DFT results

Calculations on Y<sub>2</sub>Ni<sub>4</sub>SbAs<sub>3</sub> (P-4m2) with r2SCAN yield a states at the Fermi level of 0.49 per eV per atom.
Calculations on NbZnGa (P4/nmm) with r2SCAN yield a states at the Fermi level of 0.17 per eV per atom.
With r2SCAN, we obtain for CaMg<sub>14</sub>Bi (Amm2) a states at the Fermi level of 0.38 per eV per atom.
Calculations on V<sub>3</sub>Ir<sub>5</sub> (Amm2) with r2SCAN yield a states at the Fermi level of 0.53 per eV per atom.
With r2SCAN, we obtain for ScMoAl (Imma) a states at the Fermi level of 0.69 per eV per atom.
Calculations on Y<sub>4</sub>As<sub>2</sub>TeSe (P2/m) with r2SCAN+rVV10 yield a states at the Fermi level of 0.37 per eV per atom.
Calculations on V3WCr4 (P4/mmm) with r2SCAN yield a states at the Fermi level of 0.75 per eV per atom.
With r2SCAN, we obtain for MoNi<sub>2</sub>Ir (Pnma) a states at the Fermi level of 0.69 per eV per atom.
With r2SCAN, we obtain for KLi<sub>6</sub>ZrO<sub>6</sub> (R-3m) a states at the Fermi level of 0.43 per eV per atom.
Calculations on Nb<sub>6</sub>Mn<sub>5</sub>Fe (Immm) with r2SCAN yield a states at the Fermi level of 0.43 per eV per atom.
With r2SCAN, we obtain for Ba3CuIn2 (C2/c) a states at the Fermi level of 0.75 per eV per atom.
Calculations on VPt12Ga3 (P4/mmm) with r2SCAN yield a states at the Fermi level of 0.66 per eV per atom.
With r2SCAN, we obtain for La<sub>6</sub>CoRh<sub>2</sub>Ir (R3) a states at the Fermi level of 0.49 per eV per atom.
Calculations on CaAu2Sn3 (C2/m) with r2SCAN yield a states at the Fermi level of 0.37 per eV per atom.
Calculations on ZrCrMn (Pm) with r2SCAN yield a states at the Fermi level of 0.69 per eV per atom.
Calculations on Ta3AlC (Cmcm) with r2SCAN yield a states at the Fermi level of 0.34 per eV per atom.
With r2SCAN, we obtain for Sc<sub>7</sub>Hf<sub>2</sub> (P-31m) a states at the Fermi level of 1.10 per eV per atom.
Calculations on LaRh2As2 (P4/nmm) with r2SCAN yield a states at the Fermi level of 0.52 per eV per atom.
Calculations on La<sub>5</sub>Al<sub>2</sub>As (I4/mcm) with r2SCAN yield a states at the Fermi level of 0.88 per eV per atom.
Calculations on CeAgSi<sub>2</sub> (Cmcm) with r2SCAN yield a states at the Fermi level of 0.39 per eV per atom.
Calculations on Sr2PtAgZn6 (C2/m) with r2SCAN yield a states at the Fermi level of 0.48 per eV per atom.
With r2SCAN, we obtain for La<sub>6</sub>In<sub>5</sub>Sn (Cmmm) a states at the Fermi level of 0.40 per eV per atom.
Calculations on TiMnCo (Imma) with r2SCAN yield a states at the Fermi level of 0.54 per eV per atom.
Calculations on SrCa5Cd4 (P4/mmm) with r2SCAN yield a states at the Fermi level of 0.74 per eV per atom.
Calculations on Y2CuSb4 (P-4m2) with r2SCAN+rVV10 yield a states at the Fermi level of 0.31 per eV per atom.
Calculations on PdPtAg (P3m1) with r2SCAN yield a states at the Fermi level of 1.02 per eV per atom.
Calculations on Cs3Ag2InF9 (P-3m1) with r2SCAN yield a states at the Fermi level of 0.18 per eV per atom.
Calculations on BaPtAgBi2 (P4/nmm) with r2SCAN+rVV10 yield a states at the Fermi level of 0.27 per eV per atom.
Calculations on La<sub>4</sub>Bi<sub>2</sub>AsSe (P2/m) with r2SCAN+rVV10 yield a states at the Fermi level of 0.31 per eV per atom.
With r2SCAN, we obtain for RhPt4Cu7 (P-3m1) a states at the Fermi level of 0.47 per eV per atom.
With r2SCAN, we obtain for Ag<sub>6</sub>AuSb (P-1) a states at the Fermi level of 0.22 per eV per atom.
Calculations on SrCaInSn (F-43m) with r2SCAN yield a states at the Fermi level of 0.59 per eV per atom.